At the rev-vdW-DF2 level, an antiparallel SnSe₂/HfSe₂ heterobilayer with AbC AcB stacking (SnSe₂ on top) (sites lettered from the bottom, anions in capitals, strained to a common lattice) (remark: not checked against measurements) shows an electrostatic potential step (vacuum above minus below) of 28.9 mV, an interlayer shear mode of rigid layers of 14.2 cm-1 and an interlayer breathing mode of rigid layers of 27.5 cm-1.
According to HSE06-D3(BJ) on r2SCAN+rVV10 geometries, a 5-layer stack of BN in Ab Ca Bc Cb Ba stacking (sites lettered from the bottom, anions in capitals) (remark: not checked against measurements) has an electrostatic potential step (vacuum above minus below) of -117.8 mV and an out-of-plane 2D polarization (positive upward) of -1.043 pC/m.